[N12] NaRbK2OI2 in I4mm: formation energy from the elements = -1.19 eV per atom
[DFT (PBEsol)] Ta4NbVN6 in P-6: electronic density of states near the Fermi level (within about 0.4 eV) = 0.201 states/eV per atom, Hill shear modulus = 184.7 GPa, modulus of elasticity (Hill average) = 463.4 GPa, elastic modulus C11 = 533.5 GPa, elastic modulus C12 = 220.7 GPa, elastic modulus C13 = 163.1 GPa
[rVV10] ordered MoS1.25Se0.75 in Cm: volume = 19.6 Å³ per atom
[DFT (LDA)] Sc2SrSnO6 in R3 (remark: doubtful): orientationally averaged effective hole mass (harmonic average) = 2.409 m_e
[hybrid DFT (HSE06)] monoclinic Nb6C5 in C2/m: formation energy from the elements = -0.78 eV per atom
[MACE-MPA-0 (machine-learned potential)] Ba2RuGaO6 in Fm-3m (remark: not the ground state): formation energy from the elements = -2.08 eV per atom
[hybrid DFT (HSE06)] CsMgAgTe2 in I-4m2: me* = 0.19 m_e
[hybrid DFT (HSE06)] CdMg4SSe4 in I-4m2: me* = 0.21 m_e
[MS1] BaPbWO6 in P312: formation energy from the elements = -1.97 eV per atom
[DFT (r2SCAN)] Ti3Al5 in P4/mmm, lattice parameters set to Ti3Pd5 values: calculated band-gap energy = 0.00 eV
[M06] ordered Ba0.5Sr0.5Te in P4/mmm, +2% strain along the [001] axis, no transverse cell relaxation: calculated band-gap energy = 3.04 eV
[r2SCAN-L] PbSi3CGe3 in R3m (remark: doubtful: it includes the strain energy of another functional's geometry): formation energy from the elements = 0.28 eV per atom